Simulation summary

Mn6 cluster adsorbed on monolayer MoSe₂ (lowest-energy structure found, unreacted with the surface) was studied in HSE06+D3(BJ)//r2SCAN+rVV10 (remark: the same calculation in r2SCAN+rVV10 missed its lab check; the program warned about an electronic state; its magnetic state differs between methods), where its E_b/n relative to isolated adatoms (positive = attractive) equals 0.66 eV and its energy released per atom on forming the adsorbed cluster from free gas-phase atoms (positive if exothermic) equals 1.46 eV.
a 4-atom Ag cluster on W(110), with half a layer of O in threefold hollows (2×1) (lowest form found, unreacted with the surface) was studied in RPBE (remark: the same calculation in r2SCAN+rVV10 missed its lab check; a larger cell may hold a lower, longer shape), where its E_b/n relative to isolated adatoms (positive = attractive) equals 0.04 eV, its ΔE for detaching one adatom to infinite separation on the surface equals -0.11 eV, its excess energy per atom relative to the bulk metal equals 0.36 eV, its energy released per atom on forming the adsorbed cluster from free gas-phase atoms (positive if exothermic) equals 1.65 eV and its energy required to break up into separate 2- and 2-atom clusters on the surface equals -0.11 eV.
the In_3 cluster on a 1T-SnS₂ monolayer (lowest-energy structure found, unreacted with the surface) was studied in DFT-PBEsol (remark: the same calculation in r2SCAN+rVV10 missed its lab check), where its E_b/n relative to isolated adatoms (positive = attractive) equals -0.15 eV, its ΔE for detaching one adatom to infinite separation on the surface equals -0.25 eV and its energy released per atom on forming the adsorbed cluster from free gas-phase atoms (positive if exothermic) equals 2.43 eV.
a supported Al_5 cluster on NH₂- and NH-covered β-Si₃N₄(101̄0) (4.5 and 4.5 per nm², respectively) (lowest-energy structure found, unreacted with the surface) was studied in r2SCAN+rVV10 (remark: this method missed its lab check; may include a change of the surface itself), where its E_b/n relative to isolated adatoms (positive = attractive) equals 1.14 eV and its ΔE for detaching one adatom to infinite separation on the surface equals 1.17 eV.
Sn2/Pt(111) (lowest-energy structure found, unreacted with the surface) was studied in DFT-PBEsol (remark: the same calculation in r2SCAN+rVV10 missed its lab check), where its E_b/n relative to isolated adatoms (positive = attractive) equals -0.11 eV and its ΔE for detaching one adatom to infinite separation on the surface equals -0.22 eV.
Within RPBE, a 3-atom Al cluster on the bare TaC(100) surface (lowest-energy structure found, unreacted with the surface) (remark: the same calculation in r2SCAN+rVV10 missed its lab check) is found to have an E_b/n relative to isolated adatoms (positive = attractive) of 0.28 eV, a ΔE for detaching one adatom to infinite separation on the surface of 0.30 eV, an excess energy per atom relative to the bulk metal of 0.23 eV and an energy released per atom on forming the adsorbed cluster from free gas-phase atoms (positive if exothermic) of 2.93 eV.
the Mn_5 cluster on a 1T-HfS₂ monolayer (lowest-energy structure found, unreacted with the surface) was studied in r2SCAN+rVV10 (remark: this method missed its lab check), where its E_b/n relative to isolated adatoms (positive = attractive) equals -0.13 eV, its ΔE for detaching one adatom to infinite separation on the surface equals 0.15 eV, its energy released per atom on forming the adsorbed cluster from free gas-phase atoms (positive if exothermic) equals 2.27 eV and its energy required to break up into separate 3- and 2-atom clusters on the surface equals 0.72 eV.
a 3-atom Re cluster on Cu(111) (lowest form found, unreacted with the surface) was studied in DFT-PBEsol (remark: the same calculation in r2SCAN+rVV10 missed its lab check), where its E_b/n relative to isolated adatoms (positive = attractive) equals 2.35 eV, its ΔE for detaching one adatom to infinite separation on the surface equals 3.56 eV, its excess energy per atom relative to the bulk metal equals 3.11 eV and its energy released per atom on forming the adsorbed cluster from free gas-phase atoms (positive if exothermic) equals 5.68 eV.
Mo_4 on hydroxylated monoclinic HfO₂(1̄11), terminal OH density 2.3 nm⁻², bridging OH density 2.3 nm⁻² (lowest-energy structure found, unreacted with the surface) was studied in HSE06+D3(BJ)//r2SCAN+rVV10 (remark: the same calculation in r2SCAN+rVV10 missed its lab check; the intact adatom is only metastable; rests on an intact structure that is metastable against reacting with the surface), where its E_b/n relative to isolated adatoms (positive = attractive) equals 1.73 eV.
Mo_6/Si(100)-p(2×2), clean, asymmetric dimers (lowest-energy structure found, unreacted with the surface) was studied in DFT-PBEsol (remark: the same calculation in r2SCAN+rVV10 missed its lab check; an atom lies within the surface; may include a change of the surface itself; the intact adatom is only metastable; rests on an intact structure that is metastable against reacting with the surface; a cluster reacted with the surface in this method; the heaped form may be barely stable, or a saddle; the flat form isn't level), where its E_b/n relative to isolated adatoms (positive = attractive) equals 0.36 eV and its ΔE for detaching one adatom to infinite separation on the surface equals 0.50 eV.
Within r2SCAN+rVV10, a 3-atom Co cluster on clean Si₀.₅Ge₀.₅(100), p(2×2)-reconstructed with buckled dimers (lowest-energy isomer located, incl. any surface reaction) (remark: this method missed its lab check; an atom lies within the surface; it reacts with the surface, and a lower structure may well be missing) is found to have an E_b/n relative to isolated adatoms (positive = attractive) of 0.15 eV and an energy released per atom on forming the adsorbed cluster from free gas-phase atoms (positive if exothermic) of 4.16 eV.
a 6-atom Mg cluster on bare RuO2(110) (lowest form found, unreacted with the surface) was studied in DFT-PBEsol (remark: the same calculation in r2SCAN+rVV10 missed its lab check; a larger cell may hold a lower, longer shape; rests on an intact structure that is metastable against reacting with the surface; the slab's magnetism may be an artefact), where its E_b/n relative to isolated adatoms (positive = attractive) equals -0.10 eV, its excess energy per atom relative to the bulk metal equals -1.19 eV, its energy released per atom on forming the adsorbed cluster from free gas-phase atoms (positive if exothermic) equals 2.91 eV, its energy required to break up into separate 4- and 2-atom clusters on the surface equals -1.19 eV and its energy required to break up into separate 3- and 3-atom clusters on the surface equals -0.86 eV.
Within rev-vdW-DF2, 4-atom Zn nucleus on a substrate-free MoS₂ monolayer with one S vacancy for every 16 top S sites (lowest-energy structure found, unreacted with the surface) (remark: the same calculation in r2SCAN+rVV10 missed its lab check; each separated part has a vacancy of its own; a cluster changed between flat and heaped in this method; the flat form isn't level) is found to have an E_b/n relative to isolated adatoms (positive = attractive) of 0.05 eV, a ΔE for detaching one adatom to infinite separation on the surface of -0.08 eV and an energy required to break up into separate 2- and 2-atom clusters on the surface of -0.33 eV.
a 3-atom Ti nanocluster on the adsorbate-free NiSi(010) surface (Pnma, b the shortest lattice vector) (lowest-energy isomer located, incl. any surface reaction) was studied in RPBE (remark: the same calculation in r2SCAN+rVV10 missed its lab check; may include a change of the surface itself; it reacts with the surface, and a lower structure may well be missing; the thin slab distorts; the surface is metastable, as it has a lower form), where its E_b/n relative to isolated adatoms (positive = attractive) equals 0.21 eV.
Within r2SCAN+rVV10, a 4-atom Mn cluster on Ti(0001) (lowest form found, unreacted with the surface) (remark: this method missed its lab check; rests on an intact structure that is metastable against reacting with the surface; the slab's magnetism may be an artefact; its magnetic state differs between methods) is found to have an E_b/n relative to isolated adatoms (positive = attractive) of 0.12 eV, a ΔE for detaching one adatom to infinite separation on the surface of 0.12 eV, an energy released per atom on forming the adsorbed cluster from free gas-phase atoms (positive if exothermic) of 3.21 eV and an energy required to break up into separate 2- and 2-atom clusters on the surface of 0.23 eV.
the Re_2 cluster on H-terminated 4H-SiC(0001) (one H per top-layer Si atom) (lowest-energy isomer located, incl. any surface reaction) was studied in r2SCAN+rVV10 (remark: this method missed its lab check; it reacts with the surface, and a lower structure may well be missing), where its E_b/n relative to isolated adatoms (positive = attractive) equals 1.06 eV, its excess energy per atom relative to the bulk metal equals 3.76 eV and its energy released per atom on forming the adsorbed cluster from free gas-phase atoms (positive if exothermic) equals 4.20 eV.
a 4-atom Re cluster on the bare GaN(101̄0) surface (lowest-energy structure found, unreacted with the surface) was studied in r2SCAN+rVV10 (remark: this method missed its lab check; rests on an intact structure that is metastable against reacting with the surface), where its E_b/n relative to isolated adatoms (positive = attractive) equals 1.80 eV, its ΔE for detaching one adatom to infinite separation on the surface equals 2.73 eV and its energy required to break up into separate 2- and 2-atom clusters on the surface equals 2.29 eV.
a 2-atom Mn cluster on Ru(0001) covered by a full monolayer of H in fcc hollow sites (lowest-energy structure found, unreacted with the surface) was studied in r2SCAN+rVV10 (remark: this method missed its lab check; rests on an intact structure that is metastable against reacting with the surface), where its E_b/n relative to isolated adatoms (positive = attractive) equals 0.12 eV, its ΔE for detaching one adatom to infinite separation on the surface equals 0.24 eV and its energy released per atom on forming the adsorbed cluster from free gas-phase atoms (positive if exothermic) equals 2.74 eV.
molybdenum cluster (n = 3) on a bare monoclinic-phase WO₃(001) substrate (lowest-energy structure found, unreacted with the surface) was studied in rev-vdW-DF2 (remark: the same calculation in r2SCAN+rVV10 missed its lab check; an atom lies within the surface; may include a change of the surface itself; rests on an intact structure that is metastable against reacting with the surface; a cluster reacted with the surface in this method), where its E_b/n relative to isolated adatoms (positive = attractive) equals -0.19 eV.
Within HSE06+D3(BJ)//r2SCAN+rVV10, a 4-atom Bi cluster on the bare GaAs(110) surface (lowest-energy structure found, unreacted with the surface) (remark: the same calculation in r2SCAN+rVV10 missed its lab check) is found to have an E_b/n relative to isolated adatoms (positive = attractive) of 0.86 eV, an energy released per atom on forming the adsorbed cluster from free gas-phase atoms (positive if exothermic) of 2.89 eV and an energy required to break up into separate 2- and 2-atom clusters on the surface of 2.08 eV.
Within r2SCAN+rVV10, Bi4/Ir(111) (lowest-energy structure found, unreacted with the surface) (remark: this method missed its lab check) is found to have an E_b/n relative to isolated adatoms (positive = attractive) of -0.14 eV, a ΔE for detaching one adatom to infinite separation on the surface of -0.28 eV, an energy released per atom on forming the adsorbed cluster from free gas-phase atoms (positive if exothermic) of 4.24 eV and an energy required to break up into separate 2- and 2-atom clusters on the surface of -0.39 eV.
the Ti_2 cluster on a 1T-PtSe₂ monolayer (lowest-energy isomer located, incl. any surface reaction) was studied in HSE06+D3(BJ)//r2SCAN+rVV10 (remark: the same calculation in r2SCAN+rVV10 missed its lab check; an atom lies within the surface; it reacts with the surface, and a lower structure may well be missing), where its E_b/n relative to isolated adatoms (positive = attractive) equals 0.06 eV and its energy released per atom on forming the adsorbed cluster from free gas-phase atoms (positive if exothermic) equals 5.55 eV.
Al_6/Ge(100)-p(2×2), clean, asymmetric dimers (lowest-energy structure found, unreacted with the surface) was studied in HSE06+D3(BJ)//r2SCAN+rVV10 (remark: the same calculation in r2SCAN+rVV10 missed its lab check; may include a change of the surface itself; the intact adatom is only metastable; a larger cell may hold a lower, longer shape; the flat form isn't level), where its E_b/n relative to isolated adatoms (positive = attractive) equals 0.58 eV.
a 2-atom Nb cluster on the bare ZrN(100) surface (lowest-energy structure found, unreacted with the surface) was studied in r2SCAN+rVV10 (remark: this method missed its lab check), where its E_b/n relative to isolated adatoms (positive = attractive) equals 0.95 eV, its ΔE for detaching one adatom to infinite separation on the surface equals 1.90 eV, its excess energy per atom relative to the bulk metal equals 1.94 eV and its energy released per atom on forming the adsorbed cluster from free gas-phase atoms (positive if exothermic) equals 4.82 eV.